Simulation summary

Bi4SeTe5 [#166], uniaxial strain ε = -0.8% along [1-100] by r2SCAN+rVV10 => energy relative to the unstrained cell 0.372 meV/atom, uniaxial stress, positive in tension -0.431 GPa
Mg4Rb2KCsP4 [#107], (100)-plane biaxial strain: +1% by DFT (PBEsol) => energy relative to the unstrained cell 0.992 meV/atom, mean in-plane stress, positive in tension 0.586 GPa
RhLiNa2Cl6 [#146], uniaxial strain ε = -0.8% along [0001] by r2SCAN meta-GGA => energy relative to the unstrained cell 0.097 meV/atom, uniaxial stress, positive in tension -0.160 GPa
Sn5Ge2Si3 [Imm2], -1.6% biaxial strain in the (100) plane by MACE-MPA-0 (machine-learned potential) => energy relative to the unstrained cell 3.865 meV/atom, mean in-plane stress, positive in tension -1.414 GPa
Ga2Li2Se3Te [#5], (010)-plane biaxial strain: +1% by r2SCAN meta-GGA => energy relative to the unstrained cell 0.874 meV/atom, mean in-plane stress, positive in tension 0.553 GPa
kawazulite (Bi2Te2Se), under +5.4% shear between [11-20] and [1-100] by PET-MAD-S 1.6+D3(BJ) (machine-learned potential) => energy relative to the unstrained cell 6.526 meV/atom, shear stress 1.182 GPa
Zn2CaSrCl8 [#82], under +5.4% shear between [001] and [110] by MACE-MPA-0+D3(BJ) (machine-learned potential) => energy relative to the unstrained cell 2.341 meV/atom, shear stress 0.560 GPa
Cd2MgS3 [#119], uniaxial strain ε = +1% along [001] by PET-OMAD-S (machine-learned potential) => energy relative to the unstrained cell 0.194 meV/atom, uniaxial stress, positive in tension 0.265 GPa
Sn2Si2CGe3 [#38], uniaxial strain ε = -4.5% along [001] by HSE06 hybrid DFT => energy relative to the unstrained cell 12.91 meV/atom, uniaxial stress, positive in tension -3.946 GPa
delafossite copper aluminum dioxide [#166], uniaxial strain ε = -1% along [0001] by PET-OMat-S (machine-learned potential) => energy relative to the unstrained cell 1.555 meV/atom, uniaxial stress, positive in tension -4.920 GPa
w-BN [P63mc], +1.2% uniaxial strain along [1-100] by BLYP => energy relative to the unstrained cell 2.485 meV/atom, uniaxial stress, positive in tension 10.48 GPa
RhTeS2 [#12], (001)-plane biaxial strain: +2.4% by PET-OMat-S (machine-learned potential) => energy relative to the unstrained cell 9.065 meV/atom, mean in-plane stress, positive in tension 2.721 GPa
ferroelectric lithium metatantalate, ε = +3% along [0001], all other strain components zero by PET-OMat-S (machine-learned potential) => energy relative to the unstrained cell 7.720 meV/atom, uniaxial stress, positive in tension 7.375 GPa
Al3GaN4 [#156], ε = +2.4% along [0001], all other strain components zero by PET-MAD-S 1.6 (machine-learned potential) => energy relative to the unstrained cell 7.040 meV/atom, uniaxial stress, positive in tension 8.696 GPa
AlBN2 [#31], under biaxial strain of -1.5% in the (001) plane, other dimensions fixed by BEEF-vdW => energy relative to the unstrained cell 8.105 meV/atom, mean in-plane stress, positive in tension -10.62 GPa
SrBaAsI [#160], (11-20)-plane biaxial strain: +1.6% by vdW-DF2 => energy relative to the unstrained cell 3.030 meV/atom, mean in-plane stress, positive in tension 0.739 GPa
Pb2SeTe [R-3m], +1.5% biaxial strain in the (0001) plane by GFN1-xTB (tight binding) => energy relative to the unstrained cell 3.154 meV/atom, mean in-plane stress, positive in tension 1.207 GPa
CoLaPoO6 [#149], (0001)-plane biaxial strain: +1.5% by DFT (PBEsol) => energy relative to the unstrained cell 4.496 meV/atom, mean in-plane stress, positive in tension 3.493 GPa
lead diselenide [#140], uniaxial strain ε = -0.75% along [100] by DFT (PBEsol) => energy relative to the unstrained cell 0.163 meV/atom, uniaxial stress, positive in tension -0.265 GPa
Zn3AgKO4 [#8], (010)-plane biaxial strain: +2.4% by r2SCAN meta-GGA => energy relative to the unstrained cell 7.366 meV/atom, mean in-plane stress, positive in tension 3.558 GPa
Zr4P2Se3S [Pm], -1.5% uniaxial strain along [100] by HSE06+D3(BJ) => energy relative to the unstrained cell 2.304 meV/atom, uniaxial stress, positive in tension -2.374 GPa
Zn3Cd3S2Se4 [#156], uniaxial strain ε = +1.6% along [1-100] by r2SCAN meta-GGA => energy relative to the unstrained cell 1.123 meV/atom, uniaxial stress, positive in tension 0.920 GPa
Zn3CdBe2Te6 [#156], under +4.5% shear between [1-100] and [11-20] by DFT (PBEsol) => energy relative to the unstrained cell 4.477 meV/atom, shear stress 1.184 GPa
tetragonal strontium acetylide [#139], under biaxial strain of +2.4% in the (110) plane, other dimensions fixed by DFT (PBEsol) => energy relative to the unstrained cell 7.999 meV/atom, mean in-plane stress, positive in tension 3.356 GPa